Calculated properties

1. Dy (10-10) contact to Ba2ZrO4 (001): r2SCAN+rVV10 with HSE06 band edges (remark: this method failed a lab check: a barrier's change between two metals on one substrate; 4f levels left out) Schottky barrier Φn 0.243 eV, Schottky barrier Φp 4.37 eV
2. TiIr3 (100) contact to InP (100): r2SCAN+rVV10 with HSE06 band edges (remark: this method failed a lab check: a barrier's change between two metals on one substrate) Schottky barrier Φn 0.825 eV, Schottky barrier Φp 0.557 eV